At the DFT (r2SCAN) level, LaY2Pd2 [P4/mbm] shows a states at the Fermi level of 1.14 per eV per atom.
At the r2SCAN+rVV10 level, SnIrSe4 [C2/m] shows a states at the Fermi level of 0.63 per eV per atom.
At the DFT (r2SCAN) level, LaYSc4 [Cmcm] shows a states at the Fermi level of 1.26 per eV per atom.
At the DFT (r2SCAN) level, ScTiFeSi2 [C2/m] shows a states at the Fermi level of 0.66 per eV per atom.